{"compound": "low-density amorphous SiO2", "system": "one Xe atom", "method": "PBE0-D3(BJ) on r²SCAN+rVV10 geometries", "remark": "not checked against measurements; the glass is a bond-switching model", "solution energy at the lowest site (from the free gas, negative if bound, median over 5 cells) [eV]": -0.40}
{"compound": "F-loss channel forming HfF(OH)2⁻ in DEA to gaseous HfF2(OH)2", "method": "CCSD(T)//ωB97X-D3(BJ)", "remark": "not checked against measurements", "thermochemical threshold energy at 0 K [eV]": 6.17}
{"compound": "gaseous BMe2Et", "method": "PBE0-D3(BJ)", "shortest B-C distance (centre to ligand) [Å]": 1.568, "longest B-C distance (centre to ligand) [Å]": 1.571, "intrinsic atomic orbital charge on the central B [e]": 0.40, "Bader charge on the central B [e]": 2.00}
{"compound": "La,Cl-codoped t-ZrO2 (P42/nmc) with 3.12% La on the cation sublattice and 1.56% Cl on the anion sublattice", "system": "stress-free, one quasi-random Zr31LaO63Cl cell", "method": "r²SCAN+rVV10", "remark": "the tetragonal cell is distorted, and is tetragonal only on average", "density [g/cm³]": 6.003, "effective polar phonon frequency [cm-1]": 200}
{"compound": "H⁻ production by DEA to gas-phase NiHF with NiF as the neutral fragment", "method": "PBE0-D3(BJ)//ωB97X-D3(BJ)", "remark": "not checked against measurements", "thermochemical threshold energy at 0 K [eV]": 2.23}
{"compound": "single gas-phase pair of neutral Zn and Br atoms", "system": "lowest electronic state found, spin-unrestricted", "method": "scalar-relativistic r²SCAN", "net number of unpaired spins (2 Å apart)": 1, "net number of unpaired spins (2.2 Å apart)": 1}
{"compound": "gaseous W(C2H4)(CO)5", "system": "name: pentacarbonyl(ethylene)tungsten", "method": "ωB97M-V//ωB97X-D3(BJ)", "remark": "not checked against measurements; the ion is at best metastable", "adiabatic electron affinity [eV]": 0.29, "anion vertical detachment energy [eV]": 0.89}
{"compound": "clean W(110) surface", "system": "butanoic acid adsorbed, 1.13 nm² cell", "method": "RPBE//r²SCAN+rVV10", "remark": "not checked against measurements; the adsorbed molecule has a nearly broken bond", "molecular adsorption energy (negative if bound) [eV]": -0.45}